DFT results

When the third transition state in the aqueous cleavage of the Si-C bond of SiF3-C6H5 (a cluster model of a low-k film, as made or after a plasma) by OH⁻ (3 further explicit waters, etchant at 1 mol/L, associative path; at this point: Si-C breaks and H transfer) is calculated with B3LYP-D4/C-PCM, the Si–C_LG distance (LG: leaving group) is 2.219 Å and the absolute value of the imaginary frequency is 1354 cm^-1.
We ran B3LYP-D4/C-PCM on the first transition state in the aqueous cleavage of the Si-C bond of Si(OH)3-CH3 (a cluster model of a low-k organosilicate) by F⁻ (1 further explicit water, etchant at 1 mol/L, associative path; at this point: Si-F forms) and found that its Si–C_LG distance (LG: leaving group) is 1.863 Å, its absolute value of the imaginary frequency is 155 cm^-1, its length of the partially formed Si-F bond is 2.177 Å and its ∠(forming bond, bond to LG) is 85 °.
When the gas-phase ligand exchange SiHCl3 + In(CH3)3 → SiCl3CH3 + InH(CH3)2 is calculated with ωB97X-D3(BJ), the d(Si–C) of the new bond in the first product is 1.84 Å, the Mayer bond order of the new Si-C bond in the first product is 1.18, the Hirshfeld charge q(Si) in the first product is 0.36 e, the d(In–H) of the new bond in the second product is 1.74 Å, the Mayer's bond order for the new indium-hydrogen bond in the second-listed product is 0.93 and the Hirshfeld atomic charge of In in the second reaction product is 0.55 e.
We ran ωB97X-D3(BJ) on an intermediate of the gas-phase ligand exchange Ni(CH2CHCH2)2 + SiH3N(CH3)2 → Ni(CH2CHCH2)(N(CH3)2) + SiH3CH2CHCH2 (singlet state, old and new bonds both present) and found that its silicon–carbon distance for the bond that the reaction forms is 1.92 Å and its bond order (Mayer) of the Si–C bond formed on going from reactants to products is 0.95.
We ran B3LYP-D4/C-PCM on the second transition state in the aqueous cleavage of the Si-C bond of Si(OH)F2-CH3 (a cluster model of a low-k organosilicate) by two HF (3 further explicit waters, etchant at 1 mol/L, its parts already together, associative path; at this point: Si-C breaks and 3 H transfers) and found that its Si–C_LG distance (LG: leaving group) is 2.107 Å and its absolute value of the imaginary frequency is 1332 cm^-1.
We ran B3LYP-D4/C-PCM on the second transition state in the aqueous cleavage of the Si-C bond of Si(OSiH3)(OH)2-CH3 (a cluster model of a low-k organosilicate) by two HF (3 further explicit waters, etchant at 1 mol/L, its parts already together, associative path; at this point: Si-C breaks and 2 H transfers) and found that its Si–C_LG distance (LG: leaving group) is 2.061 Å and its absolute value of the imaginary frequency is 1049 cm^-1.